{"formula": "aqueous cleavage of the B-O bond of B(OH)2-OH by H2O2 (keeping its O-O bond)", "case": "3 further explicit waters, etchant at 1 mol/L, associative path", "xc": "ωB97M-V/SMD//B3LYP-D4", "remark": "this method missed its lab check", "ΔE‡_elec(gas) contribution to ΔG‡ (25 °C) [kJ/mol]": -46.7, "continuum solvation correction ΔΔG_solv to the free-energy barrier at 25 °C [kJ/mol]": 51.1, "contribution of the zero-point energy change to the free energy of activation at 25 °C [kJ/mol]": 5.2, "ΔH‡_thermal (25 °C, excl. ZPE) [kJ/mol]": -3.3, "entropic contribution (−TΔS‡) to the Gibbs free energy of activation at 25 °C [kJ/mol]": 55.7}
{"formula": "gaseous POF2⁻", "case": "singlet, anion of: difluorooxophosphorus", "xc": "ωB97X-D3(BJ)", "harmonic frequency 1 of 6 (lowest to highest) [cm⁻¹]": 326, "harmonic frequency 2 of 6 (lowest to highest) [cm⁻¹]": 347, "harmonic frequency 3 of 6 (lowest to highest) [cm⁻¹]": 475, "harmonic frequency 4 of 6 (lowest to highest) [cm⁻¹]": 625, "harmonic frequency 5 of 6 (lowest to highest) [cm⁻¹]": 694, "harmonic frequency 6 of 6 (lowest to highest) [cm⁻¹]": 1204}